Simulation summary

Crystal; Symmetry; Case; Method; Remark; Result
Au8CuGe2; C2/m; neutral N in an interstitial position, supercell size: 33 atoms, reference: pure elements; DFT-PBEsol; doubtful: the cell, or its vacuum, may be too small for this result; defect formation energy 2.18 eV
La2Pd4Ga3Si; C222; neutral Si-on-Ga antisite defect (4-fold site), supercell size: 30 atoms, reference: pure elements; rev-vdW-DF2; doubtful: it includes the strain energy of another functional's geometry; defect formation energy -0.06 eV
In4AsNSb2; Pm; -; HSE12; -; calculated band gap 0.00 eV
W2Cr(001) surface; Cmcm; t_film = 4.3 Å; MS-PBEl; -; work function 4.53 eV
Sc4SiGeO10; I-4m2; -; rigid-ion Morse (force field); -; volume 12.8 Å³ per atom
ordered Ga0.75Al0.25Se; P63mc; neutral Se vacancy defect (site 4 of 4), supercell size: 48 atoms, reference: pure elements; r²SCAN+D3(BJ); -; defect formation energy 3.26 eV
aragonite CaCO3(001) surface; -; t_film = 15.9 Å; DFT-r2SCAN; -; electron affinity 0.47 eV
ordered ScAs0.5Sb0.5; P4/mmm; -; DFT-r2SCAN; -; density of states within about 0.4 eV of the Fermi level 0.136 states/eV per atom